Calculations on Sn3Se2Te (P-3m1) with optB88-vdW (remark: without LO-TO splitting) yield a highest phonon wavenumber at q = 0 (without LO–TO splitting) of 147 cm^-1.
With PBEsol, we obtain for Sc4SnSe3 (Cmmm, orthorhombic) (in the Sc4GeSe3 lattice) a θ_D from elastic constants of 368.7 K.
Experimentally, V2O3 (R-3c) at ambient pressure has an ordered moment of 1.2 μB (for V). Calculations on corundum-type divanadium trioxide (R-3c, rhombohedral) (at a pressure of 6 GPa) with HSE06 yield a maximum spin magnetic moment on a single atom of 1.894 μB.
With HSE06+D3(BJ), we obtain for C7H13Cl2N (P212121, orthorhombic) a calculated energy gap of 6.42 eV.
Calculations on Fe2Co2Al3Si (P4/mmm) (+2% uniaxial strain along [001], other dimensions held) with SevenNet-0 (machine-learned potential) yield a strain energy per atom of 3.830 meV per atom and a uniaxial tensile stress (negative in compression) of 5.249 GPa.
Calculations on Ta3Nb2Ru3 (Cmmm, orthorhombic) with PBEsol yield a formation energy from the elements of -0.25 eV atom⁻¹.
With PBEsol, we obtain for Zn2HgSe2Te (Cm) (remark: doubtful: the gap is so narrow that the bands may be inverted) an effective mass of electrons of 0.03 m₀.
With r²SCAN, we obtain for TiMoCN (R3m, rhombohedral) a calculated energy gap of 0.00 eV.
Calculations on Pd2AuBi4 (R-3m, rhombohedral) (at a pressure of 1 GPa) with mBEEF yield a calculated energy gap of 0.00 eV.
With TM, we obtain for Cs2K3AuO2Te (P-4m2) a V/N of 33.3 Å^3/atom.
With PBEsol, we obtain for FePt5 (C2/m) (+2% biaxial strain in the (100) plane, other dimensions held) an average DOS within approximately ±0.2 eV of the Fermi level of 1.098 states/eV per atom, an electron spin polarization in an energy window around E_F of -10.42 %, a maximum spin magnetic moment on a single atom of 3.194 μB and a mean in-plane stress σ_∥ (positive = tensile) of 10.31 GPa.
Calculations on NiAs-type PtSn (P63/mmc) with r²SCAN yield an average DOS within approximately ±0.2 eV of the Fermi level of 0.346 states/eV per atom, an average Fermi velocity of 10.34 10⁵ m/s, a shear modulus (VRH average) of 48.65 GPa, a Hill-averaged Young's modulus of 131.3 GPa, a second-order elastic constant C11 of 187.8 GPa and a second-order elastic constant C12 of 133.9 GPa.